DFT results

Y2Ir3Zn (R-3m, No. 166), neutral Y monovacancy (VY), 24 atoms per supercell, pure elements as reference by r2SCAN-L (remark: doubtful: it includes the strain energy of another functional's geometry) -> ΔEf 2.4 eV
Sr2HfSnO6 (P2_1/c, No. 14), neutral antisite Sn on the Sr sublattice (SnSr), 40 atoms per supercell, pure elements as reference by MACE-MPA-0 (machine-learned potential) -> ΔEf 4.4 eV
AuAg6In2 (C2/m, No. 12), neutral antisite Ag on the In sublattice (AgIn), 36 atoms per supercell, pure elements as reference by SevenNet-l3i5 (machine-learned potential) -> ΔEf 0.3 eV
Hf6CN5 (P2/m), neutral C-on-N antisite (site 3 of 3), 24-atom cell, from the pure elements by MACE-MPA-0 (machine-learned potential) -> ΔEf 1.2 eV
Ga9NAs8 (P31m, No. 157), neutral Ga monovacancy (VGa) (site 1 of 4), 36 atoms per supercell, pure elements as reference by PBEsol (remark: doubtful) -> ΔEf 2.8 eV
Na2B2Se7 (P-1, No. 2), neutral Se monovacancy (VSe) (site 2 of 4), 44 atoms per supercell, pure elements as reference by vdW-DF2 (remark: doubtful: it includes the strain energy of another functional's geometry) -> ΔEf 0.5 eV
La8As3Se5 (R-3m, No. 166), neutral La monovacancy (VLa) (next to 2 As and 4 Se), 32 atoms per supercell, pure elements as reference by SevenNet-0 (machine-learned potential) -> ΔEf 2.5 eV
Nb2GaN (P63/mmc), neutral Nb-on-Ga antisite, 32-atom cell, from the pure elements by HSE06 (remark: doubtful: it includes the strain energy of another functional's geometry) -> ΔEf 1.0 eV
In4TeS3 (Pm, No. 6), neutral Te monovacancy (VTe), 32 atoms per supercell, pure elements as reference by r2SCAN -> ΔEf 1.4 eV
CsGdS2 (R-3m, No. 166), neutral Cs monovacancy (VCs), 28 atoms per supercell, pure elements as reference by PBEsol -> ΔEf 3.0 eV
Mg2HfSnO6 (R3, No. 146), neutral Mg monovacancy (VMg) (site 2 of 2), 40 atoms per supercell, pure elements as reference by r2SCAN+D3(BJ)-ATM -> ΔEf 9.4 eV
Mo10Si5P (C2, No. 5), neutral antisite Mo on the Si sublattice (MoSi) (next to 10 Mo), 32 atoms per supercell, pure elements as reference by r2SCAN+D3(BJ)-ATM -> ΔEf 2.0 eV
Hf5Ti2C7 (C2/m, No. 12), neutral Hf monovacancy (VHf) (site 1 of 3), 42 atoms per supercell, pure elements as reference by r2SCAN -> ΔEf 9.7 eV
InGa5N5Sb (P3m1, No. 156), neutral N monovacancy (VN) (site 1 of 5), 36 atoms per supercell, pure elements as reference by r2SCAN -> ΔEf 2.7 eV
GdRu3B2 (P6/mmm, No. 191), neutral B monovacancy (VB), 36 atoms per supercell, pure elements as reference by SevenNet-0 (machine-learned potential) -> ΔEf 1.9 eV
KNaAl2Si2 (P4mm, No. 99), neutral Al monovacancy (VAl), 48 atoms per supercell, pure elements as reference by mBEEF (remark: doubtful: it includes the strain energy of another functional's geometry) -> ΔEf 2.1 eV
C15b YbCu4In, neutral Yb monovacancy (VYb), 24 atoms per supercell, pure elements as reference by r2SCAN (remark: doubtful) -> ΔEf 2.4 eV
AgBrCl, neutral Cl monovacancy (VCl) in a sheet, 36 atoms per supercell, pure elements as reference by LDA (remark: doubtful: it includes the strain energy of another functional's geometry) -> ΔEf 1.2 eV
Mg3ScPt12 (P4/mmm, No. 123), neutral antisite Mg on the Pt sublattice (MgPt) (site 5 of 5), 32 atoms per supercell, pure elements as reference by r2SCAN -> ΔEf -1.1 eV
Cs2TiSb2 (Ibam, No. 72), neutral Cs monovacancy (VCs), 30 atoms per supercell, pure elements as reference by SevenNet-l3i5 (machine-learned potential) -> ΔEf 1.5 eV
MgPt2 (I41/amd), neutral Pt vacancy (next to 6 Mg and 6 Pt), 24-atom cell, Mg-rich by r2SCAN+SOC (remark: doubtful: it includes the strain energy of another functional's geometry) -> ΔEf 1.1 eV
CaMg2AsSb (P3m1, No. 156), neutral antisite Ca on the Mg sublattice (CaMg) (4-fold site), 45 atoms per supercell, pure elements as reference by TM (remark: doubtful: it includes the strain energy of another functional's geometry) -> ΔEf -0.2 eV
Bi4Sb2SeTe8, neutral antisite Se on the Sb sublattice (SeSb) in a sheet, 30 atoms per supercell, pure elements as reference by PET-OMat-S (machine-learned potential) -> ΔEf 1.2 eV
ZrNb2N3 (R32), neutral Nb vacancy (site 1 of 2), 48-atom cell, from the pure elements by r2SCAN -> ΔEf 3.4 eV